{"formula": "UOS", "sg": "P4/nmm", "case": "(100) surface, 7.5 Å film", "xc": "PBEsol", "remark": "doubtful", "work function φ [eV]": 3.90}
{"formula": "(112̄0)-oriented V₄AuC₂S surface", "sg": "P6̄m2, #187", "case": "4.5 Å slab", "xc": "PBEsol", "work function φ [eV]": 4.42}